First-principles data

Q: What does r²SCAN give for the oxygen-vacancy–nitrogen complex near the interface of m-HfO2(001) grown on a-SiO2 (0.8 Å from interface 2 in m-HfO2) (remark: one site in one model; the same calculation in HSE06 missed its lab check)?
A: The transition level above valence band of monoclinic HfO2 (+1/-1) is 1.75 eV.